{"formula": "Sr3TiFe2O9", "sg": "P4/mmm, #123", "xc": "DFT-r2SCAN", "mean density of states in a window of roughly ±0.4 eV centred on EF [states/eV per atom]": 0.109, "electron spin polarization in an energy window around EF [%]": 26.26, "highest spin magnetic moment among all atomic sites [Bohr magnetons]": 3.409}
{"formula": "Hf3Zr2N4", "sg": "C2/m, #12", "case": "pressure: 7.5 GPa", "xc": "DFT-PBEsol", "mean atomic volume [Å³ per atom]": 12.4}
{"formula": "NbTi2SnS8", "sg": "P3m1, #156", "xc": "rVV10", "lowest ω_opt(Γ) (< 0 if imaginary) [cm^-1]": 16.14}
{"formula": "NiCu3Ru5", "sg": "Imm2, #44", "case": "under biaxial strain of +1% in the (001) plane, other dimensions fixed", "xc": "DFT-PBEsol", "mean density of states in a window of roughly ±0.2 eV centred on EF [states/eV per atom]": 0.971, "strain energy per atom [meV atom⁻¹]": 4.428, "avg. in-plane stress (+ = tension) [GPa]": 5.746}
{"formula": "Ge2PbC2", "sg": "C2/m, #12", "xc": "DFT-PBEsol", "mean atomic volume [Å³ per atom]": 15.5}
{"formula": "C11H24Cl6Ga2Te2", "sg": "P-1, #2", "xc": "HSE06+D3", "calculated Eg (direct) [eV]": 5.079}
{"formula": "scandium(III) selenide", "sg": "Fddd, #70", "case": "[001] axis strained uniaxially by +1.5%", "xc": "DFT (LDA)", "remark": "doubtful", "electron band mass [m_e]": 0.42}
{"formula": "ZrNb3Co", "sg": "R3m, #160", "xc": "DFT (LDA)", "mean density of states in a window of roughly ±0.2 eV centred on EF [states/eV per atom]": 1.024}
{"formula": "TiAl3Cu12", "sg": "Fmm2, #42", "case": "+1% strain along the [100] axis, no transverse cell relaxation", "xc": "DFT-r2SCAN", "mean NN distance [Å]": 2.536, "minimum first-shell coordination distance d_min of Cu [Å]": 2.507, "d_max from Cu to its first coordination shell [Å]": 2.666}
{"formula": "VPtSe3Te", "sg": "Cm, #8", "case": "+3% (100) biaxial strain", "xc": "HSE06+D3(BJ)", "magnetic moment per atom [Bohr magnetons per atom]": 0.17}
{"formula": "Sc3Ag3Te2Se4", "sg": "C2/m", "case": "+1.12% shear strain between [001] and [010]", "xc": "DFT-PBEsol", "calculated energy gap [eV]": 0.20}
{"formula": "In2TiS3", "sg": "P2_1/m, #11", "case": "keeping the In2TiSe3 lattice", "xc": "r²SCAN+rVV10", "mean NN distance [Å]": 2.567, "avg. 1NN shell distance (S site) [Å]": 2.484}
{"formula": "VHf3S4Te4", "sg": "P3m1, #156", "xc": "PBEsol+SOC", "mean density of states in a window of roughly ±0.4 eV centred on EF [states/eV per atom]": 0.423, "highest spin magnetic moment among all atomic sites [Bohr magnetons]": 1.290, "maximum absolute site-resolved orbital moment m_orb [Bohr magnetons]": 0.030}
{"formula": "oxygen difluoride", "sg": "Fm-3m, #225", "xc": "r²SCAN+D3(BJ)", "remark": "doubtful", "mean atomic volume [Å³ per atom]": 9.6}
{"formula": "YNi2Sb", "sg": "P6_3/mmc, #194", "xc": "PET-OMat-S (machine-learned potential)", "Voigt–Reuss–Hill shear modulus [GPa]": 47.84, "aggregate Young's modulus Y (VRH) [GPa]": 125.2, "elastic stiffness coefficient c11 [GPa]": 196.2, "elastic stiffness coefficient c12 [GPa]": 105.8, "elastic stiffness coefficient c13 [GPa]": 74.51, "elastic stiffness coefficient c33 [GPa]": 122.8}
{"formula": "K2ZrBr5Cl", "sg": "I4mm, #107", "case": "keeping the Rb2ZrBr5Cl lattice", "xc": "DD-RSH-CAM", "calculated energy gap [eV]": 5.52}
{"formula": "TaW2", "sg": "P63/mmc", "xc": "SevenNet-0 (machine-learned potential)", "elastic stiffness coefficient c44 [GPa]": 33.83, "ν (Hill average)": 0.415, "polycrystalline longitudinal sound velocity [km s⁻¹]": 4.205, "transverse elastic wave velocity in the polycrystal [km s⁻¹]": 1.600, "ΘD (elastic) [K]": 208.4}
{"formula": "In4N2PAs", "sg": "Aem2, #39", "xc": "PET-MAD-S 1.6 (machine-learned potential)", "mean atomic volume [Å³ per atom]": 20.5}
{"formula": "MgIrF6", "sg": "R-3, #148", "xc": "r²SCAN+D3(BJ)", "ΔHf [eV/atom]": -2.48}
{"formula": "Ba3Sn5", "sg": "Cmcm, #63", "case": "under biaxial strain of +3% in the (001) plane, other dimensions fixed", "xc": "DFT-r2SCAN", "strain energy per atom [meV atom⁻¹]": 12.74, "avg. in-plane stress (+ = tension) [GPa]": 1.916}
{"formula": "La2PtAs2", "sg": "P63/mmc", "case": "-3% biaxial strain in the (0001) plane", "xc": "DFT-HSE06", "calculated energy gap [eV]": 0.00}
{"formula": "WGaCl6", "sg": "F-43m, #216", "xc": "PBEsol+SOC", "ΔHf [eV/atom]": -0.83}
{"formula": "TiCo4Cu", "sg": "F-43m, #216", "case": "keeping the TiCo4Pt lattice", "xc": "DFT-r2SCAN", "remark": "doubtful", "B0 [GPa]": 155}
{"formula": "Hf4S5Te3", "sg": "P3m1", "xc": "r²SCAN+rVV10", "remark": "doubtful: it includes the strain energy of another functional's geometry", "ΔHf [eV/atom]": -1.51}
{"formula": "In2Ga3Al2P7", "sg": "R3m, #160", "case": "[1-100] axis strained uniaxially by -1.5%", "xc": "DFT-r2SCAN", "electron band mass [m_e]": 0.38}
{"formula": "Mn3SO8", "sg": "P2, #3", "xc": "PBEsol+DMFT", "remark": "not the ground state", "calculated energy gap [eV]": 1.15}
{"formula": "WAu3", "sg": "Pmmn, #59", "case": "[010] axis strained uniaxially by -0.75%", "xc": "LAK", "calculated energy gap [eV]": 0.00}
{"formula": "Nb5Si3", "sg": "I4/mcm", "case": "-2.4% biaxial strain in the (110) plane", "xc": "DFT-PBEsol", "mean density of states in a window of roughly ±0.4 eV centred on EF [states/eV per atom]": 0.425, "strain energy per atom [meV atom⁻¹]": 24.55, "avg. in-plane stress (+ = tension) [GPa]": -10.75}
{"formula": "TiSn3S4Se4", "sg": "Pm", "case": "+3% uniaxial strain along [010], other dimensions held", "xc": "DFT-HSE06", "calculated energy gap [eV]": 0.46}
{"formula": "ErSb2O4Cl", "sg": "P4/mmm, #123", "xc": "DFT-PBEsol", "mass density [g/cm^3]": 7.018, "mean NN distance [Å]": 2.309, "lattice constant a [Å]": 3.742, "c-axis length [Å]": 8.622, "⟨dNN⟩ (Er site, 8-fold coordination) [Å]": 2.332}
{"formula": "NiAg2Mn2O6", "sg": "R-3, #148", "xc": "DFT-PBEsol", "remark": "not the ground state", "ΔHf [eV/atom]": -1.09}
{"formula": "ordered Cs2Rb0.5K0.5Bi", "sg": "P-62m, #189", "xc": "DFT-HSE06", "calculated energy gap [eV]": 0.36}